Relaxed structures from a DFT study of these cases:
- a Ga vacancy with added H near the interface of Si3N4 on the polar faces of Al0.25Ga0.75N
- a Ga vacancy near the interface of Si3N4 on the polar faces of Al0.25Ga0.75N

They can include metastable forms and reference structures, such as a clean host or a free molecule. Learned potentials proposed many of the starting structures, and made any amorphous part.

A periodic cell (Al20Ga54H22N146Si50), relaxed in r2SCAN:
292
Lattice="11.4786 0 0 -0.4415 11.4701 0 -0.3003 -0.2072 23.7841" pbc="T T T"
H 7.383 10.279 0.035
N 10.206 1.184 0.491
N 0.046 6.621 0.543
N 9.177 4.394 0.686
N 7.005 1.961 0.795
N 3.84 2.703 0.837
N 0.757 3.51 0.843
N 6.099 5.012 0.773
N 10.575 9.667 0.841
N 4.315 11.069 0.777
N 3.113 5.793 0.946
N 8.315 7.358 0.934
N 5.264 8.031 0.921
N 2.134 8.887 0.853
N 1.644 0.399 0.969
N 7.499 10.405 1.03
Ga 8.756 2.476 1.257
Ga 10.151 7.845 1.347
Ga 6.557 0.252 1.426
Ga 3.372 0.88 1.441
Al 0.411 1.665 1.366
Ga 5.7 3.17 1.4
Ga 10.956 4.859 1.403
Ga 1.799 7.033 1.374
Al 0.846 10.17 1.44
Al 9.275 10.952 1.357
Ga 2.588 4.085 1.458
Ga 7.844 5.558 1.456
Al 4.775 6.256 1.453
Ga 3.917 9.318 1.494
Ga 7.005 8.62 1.569
N 0.361 1.73 3.286
N 8.812 2.475 3.273
N 10.973 4.819 3.314
N 10.118 7.817 3.307
N 9.26 10.897 3.281
N 6.556 0.174 3.384
N 3.51 0.933 3.386
N 5.679 3.297 3.359
N 2.587 4.035 3.404
N 7.841 5.523 3.379
N 4.84 6.309 3.373
N 1.746 7.089 3.371
N 3.916 9.3 3.418
N 0.862 10.049 3.355
N 6.973 8.595 3.479
Ga 1.699 0.426 3.923
Ga 7.012 1.987 3.941
Al 3.055 5.808 3.921
Ga 10.115 1.199 3.988
Ga 3.918 2.734 3.988
Ga 0.816 3.494 3.966
Ga 9.213 4.253 3.959
Al 6.1 5.034 3.977
Ga -0.023 6.582 3.996
Ga 8.357 7.315 3.999
Al 5.235 8.058 4.018
Al 2.158 8.831 3.995
Ga 10.561 9.595 4.003
Ga 7.489 10.414 4.015
Ga 4.365 11.122 4.037
N 3.014 5.821 5.846
N 1.712 0.436 5.888
N 7.003 1.931 5.912
N 3.911 2.732 5.928
N 0.79 3.505 5.919
N 9.262 4.252 5.908
N 6.115 5.018 5.86
N -0.009 6.503 5.936
N 8.357 7.322 5.931
N 5.215 8.108 5.896
N 2.198 8.822 5.887
N 10.117 1.148 5.959
N 10.562 9.542 5.994
N 7.478 10.434 5.983
N 4.395 11.108 5.987
Ga 8.78 2.449 6.534
Ga 5.684 3.237 6.539
Ga 2.582 4.03 6.519
Al 10.995 4.753 6.516
Ga 7.881 5.521 6.505
Ga 4.786 6.299 6.515
Al 1.733 7.072 6.473
Ga 6.999 8.615 6.513
Al 3.919 9.345 6.522
Ga 0.875 10.114 6.546
Al 6.572 0.189 6.551
Ga 3.474 0.946 6.56
Ga 0.406 1.706 6.574
Ga 10.125 7.744 6.702
Ga 9.282 10.824 6.673
N 6.544 0.207 8.449
N 10.99 4.759 8.408
N 7.836 5.549 8.434
N 1.693 7.1 8.361
N 3.956 9.317 8.409
N 3.451 1.018 8.52
N 0.434 1.7 8.541
N 8.776 2.451 8.475
N 5.647 3.284 8.496
N 2.616 4.006 8.479
N 4.82 6.31 8.473
N 6.981 8.611 8.453
N 0.988 10.229 8.478
N 9.272 10.816 8.741
H 0.009 9.928 8.85
Ga -0.131 6.636 8.918
Ga 9.195 4.29 9.017
Ga 8.427 7.403 8.97
Al 5.244 8.075 9.025
Ga 6.984 1.988 9.106
Al 3.911 2.768 9.103
Ga 0.849 3.522 9.136
Al 6.113 5.039 9.05
Ga 3.001 5.817 9.079
Ga 2.181 8.846 9.089
Ga 7.411 10.389 9.136
Ga 4.311 11.132 9.065
Al 1.749 0.481 9.161
Ga 10.133 1.215 9.169
N 10.015 9.673 9.473
N 9.173 4.331 10.94
N 6.107 5.018 10.943
N -0.078 6.71 10.858
N 8.324 7.389 10.878
N 5.185 8.097 10.908
N 3.884 2.786 11.003
N 2.932 5.867 11.023
N 4.222 11.066 11.007
N 1.663 0.499 11.076
N 10.048 1.337 11.096
N 7.018 1.996 11.076
N 0.796 3.534 11.13
N 2.147 8.832 11.052
N 10.366 9.841 11.058
N 7.354 10.434 11.078
Ga 10.938 4.918 11.482
Ga 4.756 6.287 11.549
Ga 10.046 7.971 11.53
Ga 6.96 8.604 11.542
Ga 6.409 0.192 11.604
Al 8.761 2.612 11.586
Ga 5.65 3.25 11.633
Ga 7.845 5.641 11.557
Al 1.623 7.104 11.626
Al 3.899 9.282 11.596
Ga 3.448 0.992 11.718
Al 0.333 1.745 11.668
Ga 2.584 4.084 11.78
Ga 0.892 10.162 11.768
Ga 9.029 11.089 11.78
H 0.25 1.546 13.243
H 3.668 1.147 13.292
N 6.056 0.048 13.436
N 8.912 2.979 13.39
N 10.773 5.245 13.416
N 4.985 6.131 13.446
N 9.977 7.878 13.442
N 6.957 8.305 13.429
N 8.066 5.811 13.474
N 1.367 7.176 13.505
N 4.033 8.718 13.538
N 5.555 3.167 13.73
N 2.937 4.297 13.651
N 8.986 0.033 13.809
H -0.027 4.585 13.83
N 1.529 9.854 13.78
H 6.529 3.416 13.942
Si 9.132 4.604 13.918
H 4.235 9.653 13.933
Si 8.382 7.456 13.977
Si 5.468 7.642 14.028
Si -0.239 6.885 14.079
Si 4.537 4.68 14.209
H 0.42 2.685 14.27
Si 2.351 8.37 14.284
H 9.289 11.003 14.353
Si 5.579 1.379 14.464
Si 6.923 11.219 14.491
Si 8.81 1.759 14.573
N 0.528 3.425 14.98
Si 2.152 3.92 15.109
Si 0.865 10.626 15.085
N 7.235 1.418 15.158
N 1.5 0.827 15.374
N 10.64 10.675 15.522
N 9.193 4.362 15.586
N 3.347 2.757 15.704
N 5.669 7.677 15.74
N 8.451 7.889 15.69
N 4.633 0.487 15.777
N 10.075 1.867 15.766
N -0.404 6.823 15.84
N 6.563 10.198 15.783
N 4.689 4.853 15.942
Si 10.6 3.489 16.01
N 2.783 8.067 15.979
Si -0.124 0.832 16.132
Si 2.996 1.196 16.143
H 9.036 5.152 16.198
N 1.931 5.275 16.235
Si 7.017 8.609 16.283
Si 9.786 7.608 16.733
Si 4.345 7.945 16.729
N 1.258 10.037 16.729
Si 4.518 3.362 16.837
Si 5.242 10.879 16.777
H 6.407 2.088 16.927
Si 3.421 5.41 17.048
Si 0.48 5.779 16.984
Si -0.39 10.218 17.139
Si 2.481 9.179 17.434
N 4.218 9.589 17.375
N 11.058 4.232 17.456
N 5.678 2.386 17.582
H 6.793 6.058 17.683
N 2.571 1.368 17.791
N 10.279 8.934 17.784
N -0.165 0.332 17.856
N 9.381 6.452 17.925
N 4.03 6.721 17.941
N 6.836 0.134 18.028
N 7.069 8.78 17.998
N 3.47 4.021 18.052
H 2.014 0.631 18.195
N 0.587 6.766 18.427
H 8.734 2.152 18.508
Si 7.914 6.004 18.637
Si 7.357 10.373 18.73
Si 2.654 2.746 18.795
Si 10.051 3.9 18.898
Si 5.902 1.291 19.007
N 9.633 2.22 18.981
N 8.342 4.441 19.186
Si 10.551 6.525 19.212
N 2.089 8.861 19.178
Si 10.348 0.696 19.276
N 8.963 10.684 19.359
Si 10.096 9.307 19.491
Si 6.489 8.134 19.563
Si 4.257 6.29 19.665
N 4.967 -0.051 19.807
N 1.278 3.036 19.825
Si 1.587 7.279 19.783
N 10.916 4.992 19.924
N 3.794 2.316 19.984
N 5.409 4.916 20.016
N 2.546 5.871 20.12
N 7.487 6.87 20.093
N 4.881 7.933 20.116
N 6.388 2.49 20.227
N 9.885 7.78 20.165
N 6.629 9.762 20.168
Si 7.101 4.058 20.29
N 2.13 0.326 20.363
N -0.041 9.896 20.446
Si 1.705 10.07 20.429
Si 1.108 4.663 20.467
Si 4.882 3.383 20.611
Si 3.763 0.75 20.651
Si 4.769 9.743 20.652
Si 1.116 1.602 20.909
N 10.976 0.939 20.998
H -0.401 10.709 20.964
Si 8.683 7.377 21.32
N 0.691 7.373 21.412
H 0.146 8.236 21.373
N 3.126 9.881 21.524
Si 7.246 10.096 21.771
N 8.359 0.281 22.026
N 7.345 4.323 22.033
N 0.763 4.829 22.182
N 9.538 6.032 22.219
N 8.191 8.747 22.178
N 4.066 0.94 22.331
N 4.505 3.648 22.273
N 5.521 10.146 22.257
H 7.56 0.823 22.378
Si 9.803 1.25 22.382
N 1.664 2.295 22.398
N 10.105 3.03 22.388
H 5.47 6.139 22.407
Si -0.17 6.244 22.502
Si 8.954 4.401 22.693
Si 5.765 4.747 22.804
Si 4.044 10.825 22.809
Si 3.422 2.411 22.9
Si 0.368 3.348 22.902
H 1.897 8.672 23.614
H 10.223 9.448 23.601
H 7.955 7.309 23.707
H 5.008 7.886 23.684

A periodic cell (Al20Ga54H22N146Si50, net moment 2 μB), relaxed in r2SCAN:
292
Lattice="11.4786 0 0 -0.4415 11.4701 0 -0.3003 -0.2072 23.7841" pbc="T T T"
H 7.254 10.329 0.011
N 10.196 1.201 0.469
N 0.042 6.629 0.535
N 9.174 4.406 0.676
N 6.989 1.98 0.776
N 3.832 2.714 0.834
N 0.75 3.521 0.834
N 6.089 5.025 0.766
N 2.126 8.897 0.827
N 10.561 9.68 0.806
N 4.303 11.081 0.775
N 1.636 0.416 0.933
N 3.102 5.801 0.933
N 8.3 7.368 0.91
N 5.239 8.04 0.897
N 7.464 10.425 0.995
Ga 8.739 2.497 1.24
Al 0.405 1.677 1.347
Ga 10.138 7.856 1.319
Al 9.246 10.967 1.3
Ga 6.534 0.28 1.423
Ga 3.358 0.893 1.434
Ga 5.688 3.187 1.397
Ga 10.95 4.869 1.395
Ga 7.834 5.569 1.44
Al 4.762 6.268 1.444
Ga 1.794 7.047 1.361
Al 0.839 10.187 1.398
Ga 2.578 4.096 1.454
Ga 6.982 8.633 1.526
Ga 3.901 9.33 1.487
N 8.788 2.512 3.247
N 9.225 10.936 3.217
N 0.357 1.753 3.26
N 10.963 4.838 3.304
N 10.1 7.837 3.278
N 0.861 10.074 3.308
N 6.525 0.206 3.368
N 3.49 0.952 3.379
N 5.661 3.317 3.355
N 2.575 4.054 3.401
N 7.823 5.54 3.36
N 4.823 6.326 3.366
N 1.739 7.109 3.355
N 6.941 8.612 3.432
N 3.896 9.319 3.411
Ga 1.682 0.444 3.911
Ga 10.098 1.238 3.934
Ga 6.998 2.01 3.934
Ga 9.201 4.282 3.949
Al 3.042 5.826 3.92
Ga 10.545 9.648 3.908
Ga 3.901 2.75 3.987
Ga 0.804 3.513 3.963
Al 6.085 5.053 3.97
Ga -0.028 6.602 3.97
Ga 8.322 7.339 3.953
Al 5.213 8.077 4.007
Al 2.136 8.852 3.983
Ga 7.453 10.43 3.959
Ga 4.342 11.141 4.033
N 3 5.839 5.846
N 1.69 0.46 5.878
N 10.101 1.223 5.881
N 6.991 1.952 5.905
N 3.895 2.745 5.929
N 0.776 3.539 5.918
N 9.253 4.296 5.9
N 6.104 5.037 5.855
N -0.02 6.548 5.914
N 8.319 7.354 5.883
N 5.187 8.127 5.888
N 2.164 8.844 5.88
N 10.534 9.645 5.861
N 7.419 10.447 5.904
N 4.367 11.126 5.986
Al 6.552 0.204 6.535
Ga 8.769 2.489 6.517
Ga 5.671 3.253 6.533
Ga 2.57 4.047 6.52
Al 10.985 4.801 6.516
Ga 7.872 5.555 6.491
Ga 4.775 6.317 6.514
Al 1.722 7.093 6.482
Ga 10.108 7.865 6.469
Ga 6.974 8.643 6.495
Al 3.886 9.362 6.522
Ga 0.821 10.137 6.532
Ga 9.216 10.905 6.546
Ga 3.447 0.958 6.563
Ga 0.383 1.731 6.556
N 6.532 0.208 8.442
N 11.001 4.783 8.417
N 7.816 5.541 8.429
N 1.735 7.092 8.377
N 10.045 7.681 8.354
N 6.935 8.625 8.444
N 3.922 9.323 8.416
N 1.015 10.236 8.448
N 9.134 10.984 8.441
N 3.424 1.008 8.53
N 0.42 1.705 8.534
N 8.766 2.503 8.461
N 5.633 3.279 8.493
N 2.614 4.006 8.485
N 4.828 6.312 8.476
Ga 9.203 4.314 9.024
Al 6.104 5.026 9.049
Ga -0.014 6.598 9.031
Ga 8.283 7.357 9.015
Al 5.22 8.087 9.03
Ga 10.101 1.208 9.119
Ga 6.988 1.991 9.088
Al 3.903 2.76 9.102
Ga 0.847 3.514 9.134
Ga 3.026 5.812 9.09
Ga 2.146 8.844 9.127
Ga 7.449 10.397 9.094
Ga 4.305 11.131 9.064
Al 1.712 0.471 9.184
H 10.637 10.001 10.422
N 6.133 5.01 10.945
N -0.012 6.663 10.95
N 8.35 7.4 10.921
N 5.216 8.091 10.919
N 3.907 2.776 11.004
N 9.198 4.327 10.951
N 2.966 5.85 11.04
N 4.262 11.054 11.01
N 1.691 0.463 11.112
N 10.07 1.304 11.068
N 7.042 1.987 11.065
N 0.82 3.504 11.137
N 2.181 8.818 11.097
N 7.436 10.42 11.063
N 10.572 9.81 11.431
Ga 10.97 4.879 11.525
Ga 6.462 0.175 11.589
Al 8.788 2.593 11.575
Ga 5.676 3.238 11.631
Ga 7.866 5.633 11.581
Ga 4.786 6.278 11.559
Ga 10.102 7.914 11.596
Ga 6.986 8.607 11.57
Al 3.937 9.271 11.609
Ga 3.486 0.983 11.71
Al 0.351 1.717 11.667
Al 1.674 7.081 11.686
Ga 2.606 4.066 11.786
Ga 9.09 11.078 11.837
Ga 1.002 10.145 11.945
H 0.228 1.516 13.244
H 3.742 1.14 13.293
N 6.094 0.019 13.425
N 8.939 2.952 13.387
N 10.797 5.208 13.453
N 8.075 5.777 13.497
N 5.008 6.116 13.457
N 9.992 7.818 13.494
N 6.981 8.287 13.455
N 1.395 7.164 13.556
N 4.063 8.697 13.563
N 5.574 3.152 13.727
N 2.952 4.283 13.66
N 9.017 0.01 13.827
N 1.602 9.845 13.846
H 6.547 3.401 13.945
H -0.014 4.54 13.87
Si 9.149 4.574 13.933
Si 8.398 7.421 14.009
Si 5.492 7.623 14.048
H 4.266 9.632 13.957
Si -0.214 6.848 14.12
Si 4.555 4.663 14.214
H 0.443 2.656 14.297
Si 2.394 8.345 14.33
Si 5.591 1.353 14.446
H 9.317 10.986 14.381
Si 6.947 11.199 14.498
Si 8.829 1.741 14.579
N 0.551 3.394 15.006
Si 2.172 3.905 15.123
Si 0.901 10.612 15.13
N 7.249 1.399 15.153
N 1.522 0.814 15.385
N 10.671 10.653 15.539
N 9.203 4.327 15.602
N 3.371 2.744 15.71
N 8.465 7.865 15.716
N 4.653 0.467 15.774
N 10.091 1.845 15.776
N 5.689 7.66 15.76
N 6.584 10.184 15.794
N 4.709 4.843 15.947
N -0.383 6.798 15.872
Si 10.617 3.466 16.03
N 2.808 8.048 16.017
Si -0.105 0.816 16.143
Si 3.022 1.185 16.149
H 9.038 5.118 16.21
N 1.949 5.259 16.249
Si 7.036 8.595 16.299
Si 4.539 3.352 16.842
Si 9.805 7.59 16.753
Si 4.373 7.933 16.757
N 1.283 10.027 16.765
Si 5.264 10.87 16.785
H 6.423 2.072 16.927
Si 0.499 5.758 17.009
Si 3.443 5.4 17.056
Si -0.37 10.204 17.162
N 4.244 9.58 17.394
N 11.073 4.215 17.471
Si 2.508 9.168 17.463
N 5.696 2.372 17.584
H 6.811 6.049 17.692
N 2.593 1.358 17.795
N 10.296 8.921 17.799
N -0.149 0.322 17.867
N 9.398 6.438 17.944
N 6.853 0.127 18.036
N 4.056 6.705 17.958
N 7.083 8.772 18.012
N 3.492 4.01 18.056
H 2.035 0.621 18.2
N 0.606 6.751 18.446
H 8.744 2.143 18.506
Si 7.927 5.995 18.65
Si 7.37 10.364 18.739
Si 2.669 2.739 18.796
Si 10.06 3.89 18.911
Si 5.916 1.283 19.013
N 9.64 2.209 18.983
N 8.353 4.431 19.197
Si 10.567 6.515 19.228
N 2.107 8.85 19.197
Si 10.358 0.689 19.283
N 8.976 10.674 19.366
Si 10.108 9.299 19.503
Si 6.5 8.129 19.576
Si 4.274 6.281 19.68
N 4.977 -0.058 19.812
N 1.292 3.03 19.823
Si 1.604 7.27 19.8
N 10.928 4.981 19.935
N 3.807 2.309 19.984
N 5.424 4.907 20.02
N 2.564 5.862 20.133
N 7.498 6.865 20.103
N 4.893 7.927 20.13
N 6.398 2.482 20.234
N 9.9 7.773 20.175
N 6.638 9.758 20.176
Si 7.109 4.05 20.296
N 2.14 0.321 20.366
Si 1.717 10.066 20.44
Si 1.123 4.656 20.471
N -0.029 9.891 20.458
Si 4.892 3.375 20.614
Si 3.772 0.747 20.652
Si 4.781 9.741 20.66
Si 1.125 1.599 20.909
N 10.986 0.938 20.999
H -0.388 10.707 20.972
Si 8.694 7.376 21.325
N 0.705 7.371 21.419
H 0.164 8.235 21.379
N 3.137 9.88 21.534
Si 7.261 10.098 21.774
N 8.365 0.288 22.012
N 7.347 4.325 22.035
N 0.774 4.831 22.184
N 9.545 6.031 22.216
N 8.207 8.751 22.175
H 7.561 0.831 22.35
N 4.071 0.946 22.331
N 4.506 3.651 22.27
N 5.53 10.152 22.263
Si 9.804 1.26 22.374
N 1.667 2.299 22.394
N 10.107 3.039 22.375
H 5.472 6.144 22.395
Si -0.164 6.243 22.502
Si 8.957 4.406 22.687
Si 5.763 4.753 22.798
Si 4.049 10.832 22.812
Si 3.421 2.416 22.898
Si 0.369 3.352 22.896
H 1.904 8.671 23.589
H 10.206 9.449 23.566
H 7.942 7.314 23.682
H 4.963 7.888 23.66

A periodic cell (Al20Ga54H22N146Si50, charge +4), relaxed in HSE06:
292
Lattice="11.4786 0 0 -0.4415 11.4701 0 -0.3003 -0.2072 23.7841" pbc="T T T"
H 7.292 10.313 0.031
N 10.198 1.195 0.482
N 0.036 6.622 0.55
N 9.176 4.396 0.684
N 6.997 1.972 0.837
N 3.835 2.709 0.834
N 0.751 3.512 0.841
N 6.092 5.02 0.767
N 2.127 8.892 0.839
N 4.31 11.074 0.773
N 5.249 8.034 0.916
N 10.561 9.668 0.853
N 1.637 0.411 0.997
N 3.103 5.79 1.007
N 8.312 7.362 0.952
N 7.471 10.414 1.02
Ga 8.755 2.482 1.226
Al 0.397 1.673 1.349
Ga 1.792 7.042 1.339
Ga 10.146 7.841 1.33
Al 9.248 10.97 1.305
Ga 6.535 0.263 1.416
Ga 3.374 0.89 1.416
Ga 5.684 3.185 1.38
Ga 2.574 4.071 1.447
Ga 10.951 4.854 1.377
Ga 7.832 5.55 1.426
Al 4.775 6.258 1.441
Al 0.845 10.178 1.408
Ga 6.984 8.629 1.533
Ga 3.906 9.325 1.472
N 0.342 1.734 3.288
N 8.797 2.488 3.273
N 10.963 4.814 3.311
N 0.864 10.058 3.337
N 9.223 10.922 3.251
N 6.532 0.183 3.387
N 3.501 0.94 3.379
N 5.659 3.302 3.358
N 2.57 4.027 3.409
N 7.826 5.516 3.372
N 4.837 6.314 3.376
N 1.742 7.096 3.368
N 10.1 7.823 3.362
N 3.9 9.308 3.411
N 6.945 8.605 3.466
Ga 1.695 0.443 3.868
Ga 6.996 1.998 3.9
Ga 0.806 3.489 3.948
Ga 9.203 4.253 3.932
Al 3.052 5.801 3.869
Ga 0.005 6.553 3.919
Ga 8.286 7.306 3.915
Ga 10.554 9.666 3.877
Ga 10.092 1.219 3.954
Ga 3.905 2.735 3.968
Al 6.081 5.027 3.953
Al 5.205 8.062 3.99
Al 2.152 8.834 3.963
Ga 7.455 10.426 3.962
Ga 4.343 11.128 4.013
N 2.999 5.812 5.832
N 1.695 0.444 5.872
N 6.988 1.938 5.9
N 3.891 2.729 5.928
N 0.769 3.505 5.926
N 9.251 4.261 5.909
N 6.102 5.015 5.851
N 8.316 7.326 5.937
N 5.187 8.105 5.886
N 2.179 8.821 5.875
N 10.553 9.622 5.925
N 10.09 1.157 5.958
N -0.017 6.514 5.956
N 7.438 10.434 5.96
N 4.366 11.111 5.983
Ga 10.117 7.815 6.087
Al 1.752 7.075 6.442
Al 6.536 0.205 6.506
Ga 3.451 0.949 6.536
Ga 0.386 1.698 6.543
Ga 8.752 2.455 6.508
Ga 5.661 3.227 6.505
Ga 2.566 4.024 6.49
Al 10.976 4.745 6.494
Ga 7.862 5.496 6.451
Ga 4.771 6.289 6.471
Ga 6.948 8.634 6.458
Al 3.899 9.353 6.491
Ga 0.885 10.13 6.474
Ga 9.217 10.848 6.574
N 6.502 0.221 8.426
N 10.981 4.743 8.408
N 7.806 5.493 8.405
N 1.762 7.091 8.358
N 6.887 8.629 8.422
N 3.916 9.327 8.398
N 0.971 10.182 8.446
N 3.397 0.992 8.525
N 0.391 1.648 8.544
N 8.752 2.46 8.469
N 5.614 3.251 8.478
N 2.593 3.989 8.476
N 4.837 6.291 8.456
H 0.056 9.849 8.737
N 9.201 10.803 8.705
Ga 9.186 4.272 9.04
Al 6.063 4.969 9.048
Al 5.153 8.071 9.005
Ga 6.959 1.993 9.103
Al 3.887 2.739 9.088
Ga 0.864 3.435 9.148
Ga 3.077 5.765 9.088
Ga 0.241 6.322 9.085
Ga 7.928 7.233 9.071
Ga 2.192 8.845 9.115
Ga 7.257 10.399 9.131
Ga 4.271 11.136 9.058
Al 1.712 0.437 9.164
Ga 10.085 1.251 9.179
N 9.78 9.736 9.402
N 9.917 9.757 10.646
N 9.179 4.341 10.948
N 6.11 4.993 10.94
N -0.024 6.662 10.897
N 8.294 7.36 10.874
N 5.207 8.06 10.887
N 3.882 2.783 10.991
N 2.943 5.85 11.026
N 4.196 11.049 11.009
N 1.621 0.417 11.092
N 10.028 1.345 11.096
N 7.011 1.992 11.071
N 0.802 3.489 11.138
N 2.198 8.817 11.087
N 7.278 10.432 11.06
Ga 10.047 7.854 11.489
Ga 6.356 0.219 11.637
Al 8.739 2.634 11.607
Ga 10.945 4.843 11.567
Ga 7.825 5.598 11.624
Ga 4.769 6.26 11.58
Ga 6.937 8.603 11.586
Al 3.983 9.244 11.617
Ga 3.46 1.033 11.708
Al 0.318 1.707 11.707
Ga 5.643 3.236 11.666
Al 1.683 7.092 11.704
Ga 2.59 4.069 11.815
Ga 8.878 11.195 11.792
Ga 1.394 10.257 12.057
H 3.508 1.085 13.277
H 0.24 1.468 13.266
N 8.928 3 13.394
N 10.007 7.902 13.375
N 6.978 8.298 13.435
N 6.059 0.088 13.462
N 10.803 5.254 13.451
N 8.11 5.83 13.493
N 5.028 6.111 13.455
N 1.393 7.21 13.539
N 4.083 8.692 13.551
N 5.565 3.158 13.742
N 2.95 4.313 13.661
N 8.999 0.031 13.788
H 6.538 3.414 13.947
H -0.01 4.597 13.91
N 1.665 9.869 13.88
Si 9.159 4.614 13.962
Si 8.415 7.482 13.993
H 4.289 9.618 13.959
Si -0.216 6.906 14.102
Si 5.506 7.614 14.066
Si 4.547 4.672 14.243
H 0.459 2.672 14.318
H 9.314 11.011 14.327
Si 2.431 8.334 14.359
Si 5.622 1.405 14.538
Si 6.936 11.233 14.512
Si 8.843 1.787 14.595
N 0.552 3.44 14.986
Si 2.176 3.937 15.14
N 7.28 1.426 15.173
Si 0.923 10.642 15.161
N 1.538 0.841 15.387
N 10.693 10.669 15.524
N 9.212 4.346 15.611
N 3.384 2.776 15.701
N 8.492 7.926 15.68
N 4.665 0.511 15.798
N 10.121 1.867 15.751
N -0.396 6.84 15.837
N 5.711 7.675 15.76
N 6.58 10.206 15.786
Si 10.633 3.488 16.037
N 4.698 4.871 15.958
N 2.832 8.052 16.017
Si -0.092 0.827 16.15
Si 3.03 1.222 16.167
H 9.042 5.114 16.249
N 1.943 5.294 16.243
Si 7.05 8.626 16.3
Si 9.805 7.621 16.755
Si 4.398 7.946 16.773
N 1.293 10.027 16.76
Si 5.272 10.892 16.81
Si 4.535 3.381 16.866
H 6.446 2.123 16.973
Si 0.487 5.787 17.004
Si 3.428 5.428 17.071
Si -0.365 10.217 17.163
N 4.247 9.594 17.381
N 11.08 4.247 17.467
Si 2.52 9.176 17.478
N 5.688 2.397 17.599
H 6.813 6.069 17.695
N 2.58 1.396 17.795
N 10.294 8.939 17.794
N -0.144 0.335 17.856
N 9.401 6.452 17.925
N 6.843 0.146 18.04
N 4.058 6.727 17.964
N 7.091 8.794 18.005
N 3.48 4.037 18.063
H 2.042 0.65 18.21
N 0.601 6.783 18.428
H 8.713 2.18 18.631
Si 7.933 6.011 18.65
Si 7.372 10.387 18.744
Si 2.674 2.759 18.815
Si 10.07 3.914 18.916
Si 5.896 1.303 19.03
N 9.667 2.235 18.97
N 8.365 4.452 19.203
Si 10.567 6.538 19.223
N 2.115 8.861 19.194
Si 10.367 0.706 19.281
N 8.981 10.697 19.355
Si 10.106 9.318 19.502
Si 6.506 8.141 19.574
Si 4.276 6.297 19.69
N 4.984 -0.056 19.816
N 1.307 3.05 19.843
Si 1.601 7.282 19.793
N 10.943 5.008 19.933
N 3.836 2.304 19.971
N 5.425 4.922 20.04
N 2.561 5.879 20.128
N 7.5 6.875 20.1
N 4.899 7.944 20.125
N 6.411 2.501 20.237
N 9.89 7.79 20.171
N 6.648 9.766 20.176
Si 7.109 4.077 20.297
N 2.143 0.334 20.357
N -0.023 9.903 20.444
Si 1.721 10.079 20.435
Si 1.134 4.679 20.478
Si 4.904 3.38 20.621
Si 3.775 0.743 20.655
Si 4.787 9.748 20.659
Si 1.133 1.61 20.91
N 10.994 0.946 20.999
H -0.38 10.716 20.961
Si 8.688 7.385 21.325
N 0.69 7.375 21.405
H 0.144 8.234 21.355
N 3.142 9.898 21.526
Si 7.265 10.096 21.776
N 8.377 0.281 22.021
N 7.347 4.338 22.04
N 0.775 4.836 22.195
N 9.541 6.037 22.225
N 8.199 8.744 22.2
H 7.563 0.846 22.281
N 4.07 0.948 22.336
N 4.506 3.652 22.276
N 5.537 10.154 22.264
Si 9.812 1.258 22.362
N 1.668 2.297 22.406
N 10.108 3.036 22.39
H 5.458 6.155 22.412
Si -0.175 6.242 22.482
Si 8.958 4.407 22.684
Si 5.762 4.76 22.786
Si 4.056 10.834 22.799
Si 3.422 2.418 22.891
Si 0.368 3.35 22.893
H 1.893 8.68 23.601
H 10.201 9.431 23.613
H 7.97 7.324 23.723
H 4.986 7.877 23.679
